{"compound": "Al2S2Se3", "space_group": "Cm", "system": "on the lattice of Ga2Se3S2", "method": "r²SCAN", "Debye temperature ΘD from the average sound velocity [K]": 294.7}
{"compound": "Ti3Ni2Ga3 intermetallic", "space_group": "P-62m", "method": "GGA-PBEsol", "enthalpy of formation [eV per atom]": -0.53}